(11-20)-oriented AlB3N4 surface (R3m), d_slab = 6.7 Å
functional: DFT-r2SCAN
electron affinity χ: 3.02 eV

Mg2Sc2Pd (I4/mmm), neutral Sc(Pd), 25-atom supercell, referenced to the pure elements
functional: rMS-RPBEl
remark: doubtful: it includes the strain energy of another functional's geometry
E_f: 2.74 eV

SnPt3S4Se4 (Cm)
functional: r2SCAN+D3(BJ)
electron effective mass: 0.43 m_0

delafossite AgAlO2 (R-3m), Te substituting for Ag, 25% Te
functional: TASK
reflectance at 589 nm: 12.46 %
n(589 nm): 2.084
extinction coefficient at 589 nm: 0.106
n(193 nm): 1.831
extinction coefficient at 193 nm: 0.823

Zr3Ta5C8 (C2/m), neutral Ta(Zr) (site 2 of 2), 48 atoms per supercell
functional: DFT-r2SCAN
mean outward displacement of first-shell atoms from the defect site: -0.055 Å
maximum atomic displacement in the host lattice: 0.058 Å

delta′-SrSiO3, In(Si) (site 1 of 2), substitution level 1/8
functional: GW (G₀W₀@r2SCAN)
computed largest eigenvalue gap in the neighborhood of the Fermi level: 3.767 eV
computed electronic gap between occupied and empty levels: 2.163 eV

MnFe4CoNi2 (P2/m)
functional: DFT-HSE06
density of states within about 0.4 eV of the Fermi energy: 0.429 states/eV per atom
degree of spin polarisation around E_F: -51.49 %
maximum local spin moment: 3.588 μ_B

(100)-oriented Rh2CoSb surface (I4/mmm), d_slab = 7.9 Å
functional: DFT-r2SCAN
surface energy γ: 1.72 J/m²